* C54 TiSi$_{2}$(010) (Fddd, no. 70), film 6.1 angstroms in thickness: GGA-PBEsol average nearest-neighbour interatomic distance 2.507 angstrom, film thickness t from the outermost nuclear positions 5.159 angstrom, smallest interatomic separation 2.476 angstrom
* FeNiB(010) (Ima2, no. 46), film 5.0 angstroms in thickness: GGA-PBEsol average nearest-neighbour interatomic distance 2.001 angstrom, film thickness t from the outermost nuclear positions 4.064 angstrom, smallest interatomic separation 1.938 angstrom
* Mg$_{3}$Zn$_{2}$O$_{5}$(100) (C2/m, no. 12), film 17.3 angstroms in thickness: GGA-PBEsol average nearest-neighbour interatomic distance 2.035 angstrom, film thickness t from the outermost nuclear positions 16.17 angstrom, smallest interatomic separation 1.895 angstrom
* C54 TiGe2 (Fddd), (010) surface, 10.7 Å film: r²SCAN average nearest-neighbour interatomic distance 2.606 angstrom, film thickness t from the outermost nuclear positions 9.857 angstrom, smallest interatomic separation 2.557 angstrom
* NbCoNiSi$_{2}$(100) (I$\bar{4}$m2, no. 119), film 7.1 angstroms in thickness: GGA-PBEsol average nearest-neighbour interatomic distance 2.285 angstrom, film thickness t from the outermost nuclear positions 5.794 angstrom, smallest interatomic separation 2.184 angstrom
* fcc Pd(001), film 13.7 angstroms in thickness: r²SCAN average nearest-neighbour interatomic distance 2.753 angstrom, film thickness t from the outermost nuclear positions 11.66 angstrom, smallest interatomic separation 2.748 angstrom
* WMoSi$_{4}$(100) (Cmmm, no. 65), film 9.1 angstroms in thickness: GGA-PBE average nearest-neighbour interatomic distance 2.543 angstrom, film thickness t from the outermost nuclear positions 6.894 angstrom, smallest interatomic separation 2.517 angstrom
* AgCu, slab cut parallel to the (001) plane, around 9 angstroms thick, outermost silver swapped out for iridium: GGA-PBEsol average nearest-neighbour interatomic distance 2.543 angstrom, out-of-plane distance between the outermost atoms 6.583 angstrom, distance from a substituent to the closest unsubstituted atom of the slab 2.508 angstrom
* hcp Al (P63/mmc), (11-20) surface, 8.5 Å film: GGA-PBE average nearest-neighbour interatomic distance 2.759 angstrom, film thickness t from the outermost nuclear positions 6.879 angstrom, smallest interatomic separation 2.753 angstrom
* Sn2GeSe6 (C2/m), sheet, 2 layers: r2SCAN+D3(BJ) average nearest-neighbour interatomic distance 2.628 angstrom, out-of-plane distance between the outermost atoms 9.396 angstrom, mean interlayer distance 6.193 angstrom
* TaGe2, (0001) film, about 9 Å thick, with As for the outermost Ge: GGA-PBEsol average nearest-neighbour interatomic distance 2.637 angstrom, out-of-plane distance between the outermost atoms 7.123 angstrom, distance from a substituent to the closest unsubstituted atom of the slab 2.745 angstrom
* PdNiBi$_{2}$(10$\bar{1}$0) (P$\bar{3}$m1, no. 164), film 3.7 angstroms in thickness: GGA-PBE average nearest-neighbour interatomic distance 2.695 angstrom, film thickness t from the outermost nuclear positions 2.105 angstrom, smallest interatomic separation 2.672 angstrom